* CaAg2Zn2 (space group I4/mmm), (100) surface, 4.1 Å film: DFT (r2SCAN) WF 3.68 eV
* La5Se4S (space group I4/mmm), (110) surface, 6.0 Å film: mBEEF WF 2.67 eV
* ZrGe (space group Pnma), (110) surface, 5.1 Å film: BEEF-vdW WF 4.20 eV
* AgCoHf$_4$ (110) surface (space group P4/mmm), 4.5 Å thin film: DFT (r2SCAN) (remark: doubtful) WF 3.92 eV
* ZnRuLa (10-10) surface (space group P-62m), 6.0 Å thin film: hybrid DFT (HSE06) WF 2.74 eV
* V (space group Pm-3n), (001) surface, 4.1 Å film: DFT (r2SCAN) WF 4.35 eV; vs lab value: V (Im-3m): work function 4.11 eV (mean of literature values)
* Zr6SiSb2 (space group P-62m), (10-10) surface, 13.0 Å film: r2SCAN+SOC WF 3.74 eV
* FeCo (110) surface (space group Pm-3m), 4.0 Å thin film: DFT-LDA WF 5.19 eV
* indium monosulfide (InS), Sn incorporated on the In sublattice in a sheet, 1 of 18 replaced: DFT (PBEsol) (remark: doubtful) WF 4.50 eV
* Co$_2$NiGe$_2$ (11-20) surface (space group P-6m2), 3.9 Å thin film: DFT (r2SCAN) (remark: not the ground state) WF 4.76 eV
* Ni$_2$CoMo$_2$Si$_4$ (10-10) surface (space group P-3m1), 13.0 Å thin film: DFT (PBEsol) WF 4.78 eV
* Sr$_6$GeN$_2$ (010) surface (space group C2/m), 10.5 Å thin film: DFT (PBEsol) WF 2.53 eV